First-principles data

- Mg10ZnCdO12 (space group P-1): DFT-PBE energy of mixing from Mg5ZnO6 and Mg5CdO6 in the C2/m structure 5.917 meV/atom